Relaxed structures from a DFT study of an adlayer of PtCp on Pt(111)

They can include metastable forms and reference structures, such as a clean host or a free molecule. Learned potentials proposed many of the starting structures, and made any amorphous part.

A slab (C30H30Pt106), relaxed in rev-vdW-DF2 with the first 50 atoms held:
166
Lattice="13.9799 0 0 -6.99 12.107 0 0 0 27.5" pbc="T T F"
Pt 0 0 6
Pt 2.796 0 6
Pt 5.592 0 6
Pt 8.388 0 6
Pt 11.184 0 6
Pt -1.398 2.421 6
Pt 1.398 2.421 6
Pt 4.194 2.421 6
Pt 6.99 2.421 6
Pt 9.786 2.421 6
Pt -2.796 4.843 6
Pt 0 4.843 6
Pt 2.796 4.843 6
Pt 5.592 4.843 6
Pt 8.388 4.843 6
Pt -4.194 7.264 6
Pt -1.398 7.264 6
Pt 1.398 7.264 6
Pt 4.194 7.264 6
Pt 6.99 7.264 6
Pt -5.592 9.686 6
Pt -2.796 9.686 6
Pt 0 9.686 6
Pt 2.796 9.686 6
Pt 5.592 9.686 6
Pt 0 1.614 8.283
Pt 2.796 1.614 8.283
Pt 5.592 1.614 8.283
Pt 8.388 1.614 8.283
Pt 11.184 1.614 8.283
Pt -1.398 4.036 8.283
Pt 1.398 4.036 8.283
Pt 4.194 4.036 8.283
Pt 6.99 4.036 8.283
Pt 9.786 4.036 8.283
Pt -2.796 6.457 8.283
Pt 0 6.457 8.283
Pt 2.796 6.457 8.283
Pt 5.592 6.457 8.283
Pt 8.388 6.457 8.283
Pt -4.194 8.878 8.283
Pt -1.398 8.878 8.283
Pt 1.398 8.878 8.283
Pt 4.194 8.878 8.283
Pt 6.99 8.878 8.283
Pt -5.592 11.3 8.283
Pt -2.796 11.3 8.283
Pt 0 11.3 8.283
Pt 2.796 11.3 8.283
Pt 5.592 11.3 8.283
Pt 1.409 0.81 10.533
Pt 6.963 0.787 10.532
Pt 9.79 0.817 10.532
Pt 8.395 3.229 10.543
Pt 1.371 5.611 10.533
Pt 4.181 5.649 10.535
Pt 7.005 5.655 10.544
Pt -0.018 8.046 10.536
Pt 2.819 8.065 10.509
Pt 5.615 8.071 10.549
Pt -4.195 10.478 10.539
Pt 1.414 10.478 10.545
Pt 4.228 10.502 10.531
Pt 4.205 0.8 10.574
Pt 12.605 0.831 10.553
Pt -0.026 3.23 10.617
Pt 2.795 3.229 10.562
Pt 5.603 3.237 10.568
Pt 11.18 3.236 10.556
Pt -1.416 5.636 10.614
Pt 9.81 5.673 10.607
Pt -2.776 8.049 10.597
Pt 8.39 8.04 10.6
Pt -1.426 10.489 10.568
Pt 7.009 10.475 10.589
Pt 1.343 7.307 12.713
Pt 2.78 0.008 12.848
Pt 6.937 2.41 12.826
Pt 9.761 2.394 12.827
Pt 5.581 4.79 12.814
Pt 8.37 4.842 12.84
Pt 4.228 7.261 12.761
Pt -0.028 9.677 12.817
Pt 2.774 9.711 12.821
Pt 1.389 12.039 12.763
Pt 4.223 12.101 12.808
Pt 0.013 0.035 12.867
Pt 1.398 2.388 12.88
Pt 4.165 2.385 12.866
Pt 2.78 4.77 12.86
Pt 11.147 4.789 12.944
Pt 7.045 7.279 12.92
Pt -5.579 9.717 12.87
Pt -2.773 9.678 12.867
Pt 5.666 9.738 12.878
Pt 12.572 2.413 12.97
Pt 0.032 4.822 12.953
Pt -4.161 7.221 12.98
Pt -1.366 7.232 13.008
Pt -1.42 12.096 12.985
Pt 2.672 6.641 14.836
Pt 8.357 1.495 14.902
Pt 4.208 8.889 14.918
Pt -4.192 8.985 14.924
Pt 10.997 3.103 15.022
C -0.125 5.328 14.983
Pt 5.543 6.433 14.966
C -0.911 6.609 15.067
C -1.245 11.952 15.074
H -1.998 6.55 15.238
H -1.676 10.939 15.169
H -0.674 4.425 15.264
H 3.695 11.519 15.302
H 6.373 3.584 15.383
H 0.773 11.099 15.58
C 0.155 12 15.618
H 3.962 1.113 15.683
C 5.015 0.878 15.847
C 1.122 5.552 15.768
C -0.142 7.522 15.856
C 6.1 4.452 15.979
C 4.051 10.761 16.008
H 8.04 5.561 16.075
H -0.451 8.54 16.101
H 1.573 4.698 16.286
C 1.045 6.897 16.328
H 3.93 4.104 16.41
C 6.991 5.515 16.359
H 7.299 9.075 16.405
H -5.213 11.357 16.384
H 6.162 11.415 16.373
C 4.817 4.716 16.555
C 8.36 9.15 16.63
H 2.137 9.711 16.609
C -4.842 10.361 16.615
C 7.181 0.867 16.669
C 3.209 9.84 16.75
C 5.305 10.837 16.715
C 5.84 1.445 16.773
C 9.251 8.071 16.935
C -3.488 10.016 16.907
H 12.662 1.567 17.029
C 10.45 1.917 17.038
C 11.832 2.267 17.019
C 9.683 3.132 17.024
C -2.05 3.694 17.034
C 10.602 4.226 16.995
H 10.347 5.283 16.991
H 8.974 7.029 17.037
H -2.662 10.719 16.97
H 10.068 0.901 17.089
H 8.6 3.213 17.076
H -1.138 4.272 17.137
C 6.239 6.453 17.147
C -3.41 8.603 17.101
H 1.593 7.263 17.199
C 4.898 5.951 17.253
H -2.515 8.037 17.344
H 7.868 0.836 17.52
H 5.56 2.208 17.498
H 6.609 7.354 17.627
H 4.086 6.447 17.779
C 3.953 9.403 17.881
C 5.226 10.023 17.853
H 3.598 8.712 18.644
H 6.024 9.859 18.576

A slab (C30H30Pt106), relaxed in rev-vdW-DF2 with the first 50 atoms held:
166
Lattice="13.9799 0 0 -6.99 12.107 0 0 0 27.5" pbc="T T F"
Pt 0 0 6
Pt 2.796 0 6
Pt 5.592 0 6
Pt 8.388 0 6
Pt 11.184 0 6
Pt -1.398 2.421 6
Pt 1.398 2.421 6
Pt 4.194 2.421 6
Pt 6.99 2.421 6
Pt 9.786 2.421 6
Pt -2.796 4.843 6
Pt 0 4.843 6
Pt 2.796 4.843 6
Pt 5.592 4.843 6
Pt 8.388 4.843 6
Pt -4.194 7.264 6
Pt -1.398 7.264 6
Pt 1.398 7.264 6
Pt 4.194 7.264 6
Pt 6.99 7.264 6
Pt -5.592 9.686 6
Pt -2.796 9.686 6
Pt 0 9.686 6
Pt 2.796 9.686 6
Pt 5.592 9.686 6
Pt 0 1.614 8.283
Pt 2.796 1.614 8.283
Pt 5.592 1.614 8.283
Pt 8.388 1.614 8.283
Pt 11.184 1.614 8.283
Pt -1.398 4.036 8.283
Pt 1.398 4.036 8.283
Pt 4.194 4.036 8.283
Pt 6.99 4.036 8.283
Pt 9.786 4.036 8.283
Pt -2.796 6.457 8.283
Pt 0 6.457 8.283
Pt 2.796 6.457 8.283
Pt 5.592 6.457 8.283
Pt 8.388 6.457 8.283
Pt -4.194 8.878 8.283
Pt -1.398 8.878 8.283
Pt 1.398 8.878 8.283
Pt 4.194 8.878 8.283
Pt 6.99 8.878 8.283
Pt -5.592 11.3 8.283
Pt -2.796 11.3 8.283
Pt 0 11.3 8.283
Pt 2.796 11.3 8.283
Pt 5.592 11.3 8.283
Pt 7.014 0.786 10.517
Pt 0.041 3.232 10.517
Pt 5.602 3.209 10.55
Pt 11.203 3.227 10.546
Pt 6.988 5.636 10.533
Pt 9.787 5.658 10.529
Pt 8.396 8.087 10.548
Pt 1.47 10.484 10.531
Pt 7.035 10.498 10.527
Pt 1.461 0.803 10.603
Pt 4.209 0.796 10.555
Pt 9.836 0.819 10.552
Pt 12.625 0.792 10.562
Pt 2.839 3.222 10.592
Pt 8.422 3.223 10.587
Pt 1.415 5.641 10.555
Pt 4.185 5.639 10.574
Pt -1.396 5.69 10.558
Pt -2.795 8.066 10.603
Pt 0.021 8.05 10.557
Pt 2.834 8.088 10.551
Pt 5.611 8.057 10.578
Pt -4.143 10.498 10.641
Pt -1.386 10.466 10.552
Pt 4.231 10.518 10.593
Pt 11.102 4.835 12.747
Pt 0.148 9.73 12.746
Pt 8.443 0.001 12.789
Pt -1.298 2.337 12.754
Pt 7.01 2.386 12.839
Pt 5.609 4.798 12.843
Pt 8.354 4.767 12.837
Pt -0.04 4.902 12.779
Pt 1.512 7.287 12.843
Pt 9.677 7.307 12.826
Pt 5.678 9.724 12.83
Pt -1.311 12.052 12.8
Pt 1.461 2.363 12.885
Pt 4.236 2.399 12.926
Pt 2.846 4.825 12.919
Pt 4.251 7.243 12.885
Pt 6.944 7.278 12.871
Pt -5.568 9.726 12.886
Pt -6.886 12.075 12.883
Pt 11.247 0.053 12.996
Pt 9.798 2.402 12.969
Pt -1.232 7.351 13.008
Pt -2.773 9.61 13.007
Pt 2.916 9.679 12.975
Pt -4.083 12.085 13.06
Pt -1.527 3.93 14.83
Pt 1.148 4.124 14.914
Pt -2.974 6.311 14.93
Pt 8.244 6.268 14.947
C -1.015 8.212 14.949
C 10.889 0.738 15.037
Pt 4.622 0.803 14.977
C 10.069 2.003 15.018
H -0.026 8.693 14.963
C -2.234 9.101 14.982
C 3.219 9.569 15.04
H 4.062 10.277 15.123
Pt 2.628 6.425 15.188
H 9.024 1.881 15.341
H -2.067 10.131 15.312
H 3.343 11.942 15.308
H 4.726 8.048 15.641
H 1.416 10.833 15.57
H 5.477 5.782 15.653
C 3.664 8.279 15.652
C 12.076 1.017 15.807
C 10.832 2.993 15.837
C -3.178 8.343 15.848
C 2.007 9.945 15.803
H 3.428 3.267 15.915
H 12.868 0.291 16.001
C -1.224 7.16 15.973
H -4.182 8.706 16.059
H 7.302 3.863 16.242
C 6.415 5.933 16.188
H 7.265 1.388 16.271
C 12.024 2.326 16.337
H -0.421 6.503 16.31
C 2.649 3.846 16.401
H 10.288 3.755 16.393
H -0.581 10.945 16.423
C 7.378 4.914 16.51
C 6.266 1.072 16.561
H 6.426 8.149 16.648
C -1.18 11.825 16.64
C 6.903 7.177 16.733
C -2.452 7.415 16.677
C 2.788 7.997 16.747
C 1.747 9.02 16.768
C 5.177 1.922 16.928
H 1.111 2.278 16.895
C 1.41 3.328 16.912
H 5.213 3.006 16.982
C 2.864 5.195 16.963
C -2.553 11.843 17.031
C 4.046 1.099 17.22
H -1.356 2.653 17.187
C 8.449 5.538 17.222
H -3.192 10.974 17.168
H 3.878 5.462 17.293
C 8.138 6.927 17.368
H 3.071 1.445 17.545
H 0.912 9.032 17.47
H 9.323 5.039 17.631
H -2.759 6.993 17.634
H 3.112 7.501 17.66
C 0.899 4.313 17.868
C 1.743 5.382 17.916
H 8.759 7.668 17.863
H -0.033 4.213 18.424
H 1.589 6.268 18.529

A slab (C30H30Pt106), relaxed in rev-vdW-DF2 with the first 50 atoms held:
166
Lattice="13.9799 0 0 -6.99 12.107 0 0 0 27.5" pbc="T T F"
Pt 0 0 6
Pt 2.796 0 6
Pt 5.592 0 6
Pt 8.388 0 6
Pt 11.184 0 6
Pt -1.398 2.421 6
Pt 1.398 2.421 6
Pt 4.194 2.421 6
Pt 6.99 2.421 6
Pt 9.786 2.421 6
Pt -2.796 4.843 6
Pt 0 4.843 6
Pt 2.796 4.843 6
Pt 5.592 4.843 6
Pt 8.388 4.843 6
Pt -4.194 7.264 6
Pt -1.398 7.264 6
Pt 1.398 7.264 6
Pt 4.194 7.264 6
Pt 6.99 7.264 6
Pt -5.592 9.686 6
Pt -2.796 9.686 6
Pt 0 9.686 6
Pt 2.796 9.686 6
Pt 5.592 9.686 6
Pt 0 1.614 8.283
Pt 2.796 1.614 8.283
Pt 5.592 1.614 8.283
Pt 8.388 1.614 8.283
Pt 11.184 1.614 8.283
Pt -1.398 4.036 8.283
Pt 1.398 4.036 8.283
Pt 4.194 4.036 8.283
Pt 6.99 4.036 8.283
Pt 9.786 4.036 8.283
Pt -2.796 6.457 8.283
Pt 0 6.457 8.283
Pt 2.796 6.457 8.283
Pt 5.592 6.457 8.283
Pt 8.388 6.457 8.283
Pt -4.194 8.878 8.283
Pt -1.398 8.878 8.283
Pt 1.398 8.878 8.283
Pt 4.194 8.878 8.283
Pt 6.99 8.878 8.283
Pt -5.592 11.3 8.283
Pt -2.796 11.3 8.283
Pt 0 11.3 8.283
Pt 2.796 11.3 8.283
Pt 5.592 11.3 8.283
Pt 7.01 0.773 10.548
Pt 0.017 3.218 10.536
Pt 5.576 3.206 10.543
Pt 8.399 3.231 10.544
Pt -1.409 5.627 10.547
Pt 7 5.638 10.549
Pt 9.773 5.658 10.543
Pt 0.004 8.045 10.541
Pt 2.792 8.069 10.546
Pt 5.59 8.079 10.543
Pt 8.387 8.095 10.549
Pt -4.192 10.503 10.533
Pt 1.413 10.478 10.546
Pt 1.397 0.805 10.552
Pt 4.186 0.819 10.573
Pt 9.794 0.841 10.593
Pt 12.571 0.795 10.567
Pt 2.815 3.224 10.587
Pt 11.191 3.22 10.55
Pt 1.411 5.657 10.561
Pt 4.21 5.656 10.572
Pt -2.796 8.081 10.552
Pt -1.39 10.46 10.564
Pt 4.186 10.503 10.56
Pt 6.97 10.48 10.591
Pt 6.989 2.316 12.74
Pt 2.782 0.025 12.849
Pt 5.552 4.824 12.847
Pt -2.747 4.861 12.818
Pt 8.352 4.912 12.848
Pt -1.408 7.241 12.823
Pt 4.186 7.204 12.835
Pt -4.188 7.271 12.828
Pt 6.98 7.289 12.811
Pt 2.784 9.623 12.801
Pt -0.091 9.681 12.84
Pt -1.431 12.081 12.83
Pt 0.014 0.04 12.872
Pt 11.247 0.06 12.887
Pt -1.364 2.441 12.864
Pt 1.39 2.424 12.874
Pt 9.807 2.443 12.934
Pt 0.023 4.811 12.857
Pt 2.785 4.804 12.876
Pt 1.369 7.18 12.898
Pt -2.816 9.673 12.916
Pt 5.633 9.73 12.894
Pt 8.383 9.681 12.885
Pt 1.38 12.089 12.861
Pt 4.187 2.416 13.035
Pt 7.02 3.858 14.868
Pt 1.29 8.927 14.944
Pt -4.244 10.568 14.919
Pt 2.822 11.196 14.936
Pt 9.741 4.245 14.955
Pt 4.247 8.913 15.002
C 4.386 2.298 15.14
H 3.898 1.315 15.233
H -1.131 7.788 15.301
H 5.041 6.026 15.367
H 8.854 1.523 15.545
H 6.385 1.353 15.582
H -1.562 5.397 15.582
C 5.797 2.273 15.651
H 6.918 7.918 15.689
H 11.486 0.998 15.791
H 2.692 3.667 15.786
C 3.734 3.375 15.923
C 4.916 6.938 15.946
H -3.695 7.021 15.928
C -0.366 8.031 16.049
C -2.479 5.136 16.105
C 5.928 7.941 16.142
C 9.279 0.801 16.245
C 10.37 6.003 16.304
H -0.638 10.268 16.26
C 10.699 0.537 16.39
H 7.311 11.058 16.475
H 2.19 0.876 16.568
C -0.134 9.36 16.591
H 11.859 3.001 16.705
C 5.92 3.257 16.686
C 11.2 3.864 16.686
H 2.809 6.785 16.722
C 3.749 7.328 16.682
C -5.613 10.895 16.672
C -4.616 11.919 16.703
C 4.615 3.909 16.818
H 0.194 6.01 16.875
H 8.552 8.656 16.916
C -4.952 9.631 16.875
C -3.34 11.297 16.905
C 9.363 5.252 16.982
C 0.171 7.091 17.003
C 5.373 8.963 16.975
C -3.553 9.883 17.009
H -2.383 11.809 16.97
C 9.874 3.923 17.215
H -2.776 9.136 17.155
H 8.38 5.614 17.273
C 4.02 8.586 17.294
H 5.875 9.854 17.333
C 8.648 0.376 17.46
H 6.646 3.209 17.502
H 4.398 4.696 17.538
H 7.577 0.419 17.66
H 9.358 3.111 17.722
C 3.896 12.068 17.688
C 0.524 9.187 17.848
H 3.326 9.169 17.894
C 0.693 7.806 18.087
H 4.852 11.773 18.117
C 2.646 11.988 18.329
H 0.834 9.994 18.507
H 1.194 7.371 18.952
H 2.475 11.585 19.327

A slab (C30H30Pt106), relaxed in rev-vdW-DF2 with the first 50 atoms held:
166
Lattice="13.9799 0 0 -6.99 12.107 0 0 0 27.5" pbc="T T F"
Pt 0 0 6
Pt 2.796 0 6
Pt 5.592 0 6
Pt 8.388 0 6
Pt 11.184 0 6
Pt -1.398 2.421 6
Pt 1.398 2.421 6
Pt 4.194 2.421 6
Pt 6.99 2.421 6
Pt 9.786 2.421 6
Pt -2.796 4.843 6
Pt 0 4.843 6
Pt 2.796 4.843 6
Pt 5.592 4.843 6
Pt 8.388 4.843 6
Pt -4.194 7.264 6
Pt -1.398 7.264 6
Pt 1.398 7.264 6
Pt 4.194 7.264 6
Pt 6.99 7.264 6
Pt -5.592 9.686 6
Pt -2.796 9.686 6
Pt 0 9.686 6
Pt 2.796 9.686 6
Pt 5.592 9.686 6
Pt 0 1.614 8.283
Pt 2.796 1.614 8.283
Pt 5.592 1.614 8.283
Pt 8.388 1.614 8.283
Pt 11.184 1.614 8.283
Pt -1.398 4.036 8.283
Pt 1.398 4.036 8.283
Pt 4.194 4.036 8.283
Pt 6.99 4.036 8.283
Pt 9.786 4.036 8.283
Pt -2.796 6.457 8.283
Pt 0 6.457 8.283
Pt 2.796 6.457 8.283
Pt 5.592 6.457 8.283
Pt 8.388 6.457 8.283
Pt -4.194 8.878 8.283
Pt -1.398 8.878 8.283
Pt 1.398 8.878 8.283
Pt 4.194 8.878 8.283
Pt 6.99 8.878 8.283
Pt -5.592 11.3 8.283
Pt -2.796 11.3 8.283
Pt 0 11.3 8.283
Pt 2.796 11.3 8.283
Pt 5.592 11.3 8.283
Pt 11.189 3.202 10.512
Pt -1.413 5.639 10.538
Pt 4.245 5.627 10.53
Pt 9.765 5.646 10.532
Pt 1.41 5.655 10.526
Pt 0.02 8.079 10.531
Pt 2.813 8.074 10.54
Pt 5.619 8.06 10.531
Pt 8.404 8.091 10.537
Pt 4.205 10.499 10.53
Pt 7.011 10.499 10.535
Pt 1.424 0.819 10.59
Pt 6.964 0.802 10.601
Pt 9.77 0.817 10.576
Pt 12.616 0.793 10.553
Pt 0.033 3.219 10.56
Pt 2.828 3.2 10.556
Pt 8.357 3.2 10.592
Pt 7.021 5.601 10.582
Pt -2.787 8.081 10.555
Pt -4.163 10.509 10.561
Pt -1.392 10.501 10.563
Pt 1.407 10.53 10.565
Pt 4.181 0.811 10.661
Pt 5.588 3.17 10.661
Pt 2.824 4.815 12.73
Pt 9.819 2.393 12.838
Pt 12.587 2.403 12.829
Pt -2.772 4.864 12.776
Pt -0.049 4.851 12.814
Pt 7.038 7.249 12.834
Pt -4.191 7.261 12.846
Pt -1.433 7.26 12.825
Pt 4.271 7.312 12.832
Pt 8.403 9.616 12.823
Pt 0.074 9.654 12.807
Pt 2.872 9.704 12.837
Pt 5.615 9.683 12.831
Pt 4.215 12.103 12.838
Pt 13.953 0.007 12.874
Pt 5.686 4.821 12.881
Pt 8.413 4.82 12.948
Pt 1.492 7.303 12.851
Pt -2.796 9.666 12.932
Pt -1.478 12.096 12.932
Pt 6.937 2.344 13.04
Pt 1.367 2.46 12.968
Pt -4.228 12.078 12.966
Pt 1.395 12.087 12.977
Pt 4.11 2.454 13.193
Pt 10.038 4.024 14.871
Pt 4.2 5.554 14.898
Pt 1.478 5.655 14.892
Pt -5.764 11.086 14.901
C 8.178 0.474 15.007
C 7.445 1.789 15.047
C 1.79 2.569 15.019
Pt -0.003 7.858 15.023
Pt -1.07 10.459 15.012
C 3.292 2.655 15.168
H 8.068 2.689 15.168
H 9.246 0.537 15.275
H 1.377 1.589 15.299
H 3.741 1.733 15.573
H 5.263 7.722 15.695
C 1.205 3.688 15.805
C 0.423 11.655 15.91
C 6.381 1.642 16.011
C 3.57 3.886 16.016
H -1.636 5.227 16.103
H 7.1 5.777 16.108
H -2.459 7.644 16.078
H 12.173 2.523 16.239
H 0.173 3.632 16.154
H 5.722 2.456 16.301
C 5.114 6.837 16.329
H 7.097 8.686 16.257
C -2.5 4.663 16.449
C 11.389 3.229 16.502
C 2.25 4.376 16.491
C -1.566 8.107 16.499
C 7.505 9.658 16.518
H 1.023 10.936 16.479
H 5.697 10.988 16.517
C 6.396 0.379 16.561
C 6.239 5.992 16.741
H -4.283 9.223 16.68
C -5.089 9.946 16.741
C 6.769 10.875 16.662
H 4.354 3.808 16.781
C 10.203 5.202 16.816
C 10.058 2.892 16.913
H 9.934 6.253 16.871
C -1.524 9.52 16.925
H 9.663 1.886 17.033
C -4.971 11.348 17.026
C -6.284 11.92 16.992
C 9.327 4.099 17.094
C -0.454 7.429 17.111
H -2.461 10.051 17.127
H 0.457 0.852 17.188
H -4.048 11.888 17.228
H -0.381 6.354 17.273
H 5.779 0.069 17.404
H 8.281 4.172 17.378
H 2.151 4.917 17.433
C 4.218 6.901 17.484
H 3.301 7.488 17.512
C -0.444 9.586 17.922
C 5.986 5.54 18.023
C 0.207 8.39 17.989
C 4.739 6.104 18.479
H -0.17 10.48 18.48
H 6.604 4.86 18.609
H 1.084 8.166 18.595
H 4.289 5.916 19.454

A slab (C35H35Pt107), relaxed in rev-vdW-DF2 with the first 50 atoms held:
177
Lattice="13.9799 0 0 -6.99 12.107 0 0 0 27.5" pbc="T T F"
Pt 0 0 6
Pt 2.796 0 6
Pt 5.592 0 6
Pt 8.388 0 6
Pt 11.184 0 6
Pt -1.398 2.421 6
Pt 1.398 2.421 6
Pt 4.194 2.421 6
Pt 6.99 2.421 6
Pt 9.786 2.421 6
Pt -2.796 4.843 6
Pt 0 4.843 6
Pt 2.796 4.843 6
Pt 5.592 4.843 6
Pt 8.388 4.843 6
Pt -4.194 7.264 6
Pt -1.398 7.264 6
Pt 1.398 7.264 6
Pt 4.194 7.264 6
Pt 6.99 7.264 6
Pt -5.592 9.686 6
Pt -2.796 9.686 6
Pt 0 9.686 6
Pt 2.796 9.686 6
Pt 5.592 9.686 6
Pt 0 1.614 8.283
Pt 2.796 1.614 8.283
Pt 5.592 1.614 8.283
Pt 8.388 1.614 8.283
Pt 11.184 1.614 8.283
Pt -1.398 4.036 8.283
Pt 1.398 4.036 8.283
Pt 4.194 4.036 8.283
Pt 6.99 4.036 8.283
Pt 9.786 4.036 8.283
Pt -2.796 6.457 8.283
Pt 0 6.457 8.283
Pt 2.796 6.457 8.283
Pt 5.592 6.457 8.283
Pt 8.388 6.457 8.283
Pt -4.194 8.878 8.283
Pt -1.398 8.878 8.283
Pt 1.398 8.878 8.283
Pt 4.194 8.878 8.283
Pt 6.99 8.878 8.283
Pt -5.592 11.3 8.283
Pt -2.796 11.3 8.283
Pt 0 11.3 8.283
Pt 2.796 11.3 8.283
Pt 5.592 11.3 8.283
Pt 1.409 0.797 10.543
Pt 5.582 3.222 10.547
Pt 8.406 3.236 10.519
Pt 7 5.649 10.537
Pt 9.812 5.666 10.528
Pt -2.773 8.105 10.543
Pt 0 8.092 10.55
Pt 2.779 8.084 10.542
Pt 5.586 8.084 10.533
Pt 8.39 8.093 10.536
Pt -4.182 10.504 10.534
Pt 4.198 0.81 10.591
Pt 7.004 0.796 10.583
Pt 9.792 0.837 10.558
Pt 12.588 0.806 10.551
Pt 2.818 3.221 10.583
Pt 11.213 3.239 10.552
Pt 0.036 3.255 10.551
Pt -1.375 5.65 10.598
Pt 1.386 5.679 10.602
Pt 4.203 5.663 10.566
Pt -1.387 10.521 10.622
Pt 1.402 10.519 10.557
Pt 4.181 10.495 10.56
Pt 6.966 10.49 10.588
Pt 11.256 0.069 12.832
Pt 1.488 2.448 12.812
Pt -1.419 2.491 12.806
Pt 7.033 2.457 12.791
Pt 8.373 4.94 12.788
Pt 4.189 7.228 12.812
Pt -4.175 7.306 12.81
Pt -1.399 7.324 12.847
Pt 6.988 7.302 12.818
Pt 2.764 9.721 12.814
Pt 8.368 9.678 12.844
Pt 0.018 0.009 12.88
Pt 8.42 0.067 12.927
Pt 9.807 2.468 12.867
Pt -2.734 4.939 12.859
Pt 2.803 4.859 12.864
Pt 5.585 4.888 12.88
Pt 1.381 7.255 12.895
Pt -2.796 9.722 12.928
Pt -0.04 9.749 12.869
Pt 5.618 9.706 12.907
Pt -4.187 12.104 12.872
Pt 5.629 0.106 12.988
Pt 4.234 2.491 12.979
Pt 0.034 4.851 13.047
Pt 0.079 1.705 14.868
Pt 9.811 4.151 14.9
Pt -4.331 10.457 14.932
C 5.31 0.814 15.015
C 4.537 2.109 15.019
Pt 7.104 3.939 14.973
Pt 4.072 8.774 14.964
Pt 1.35 8.868 15.029
Pt 3.048 11.296 14.986
C 0.084 4.726 15.163
H -2.27 12.001 15.17
H 4.624 6.143 15.33
H 3.49 2.031 15.357
H -0.493 5.642 15.372
H 9.063 6.651 15.411
H 2.206 5.487 15.453
H 6.554 7.98 15.515
H 10.189 1.836 15.689
C 1.469 4.723 15.705
H -1.236 7.65 15.651
H 12.339 0.196 15.831
C 6.488 1.018 15.797
C 5.353 3.065 15.845
C -0.554 3.514 15.787
H -1.131 10.323 15.761
H 7.274 0.281 15.944
H -1.639 3.473 15.926
C 9.02 5.773 16.063
C 4.647 6.929 16.089
C 5.715 7.905 16.213
C -0.463 8.221 16.167
C -0.413 9.661 16.235
C 11.412 0.063 16.411
C 10.281 0.972 16.36
C 6.478 2.307 16.373
H 4.842 3.852 16.408
H 7.101 10.737 16.36
C 1.647 3.672 16.558
C 7.756 5.262 16.65
H 8.369 8.341 16.613
C -5.83 10.587 16.606
C 0.41 2.896 16.655
H 6.881 5.917 16.696
C -5.158 9.32 16.72
H 1.936 0.578 16.793
C 10.118 5.227 16.809
H -2.84 5.613 16.798
C -4.859 11.615 16.831
C 0.658 7.711 16.901
H 0.907 6.664 17.044
C -3.783 9.572 17.001
C 0.719 10.031 17.02
H 2.566 3.433 17.095
H -3.016 8.814 17.139
C -3.594 10.99 17.077
H 7.056 2.557 17.258
H 1.039 11.033 17.285
H -2.663 11.503 17.306
C 4.033 6.81 17.384
C 1.398 8.83 17.398
H 0.148 2.286 17.525
C 9.576 0.833 17.596
H 3.2 6.152 17.625
C 5.721 8.338 17.577
C 4.343 11.482 17.678
H 8.693 1.399 17.883
C 8.18 4.539 17.852
C 9.547 4.477 17.922
H 2.318 8.78 17.973
H 6.414 9.052 18.015
H 5.034 10.719 18.022
C 4.7 7.661 18.273
C 3.232 11.969 18.383
H 7.494 4.102 18.578
H 10.131 3.947 18.673
H 4.459 7.798 19.328
H 2.904 11.623 19.363
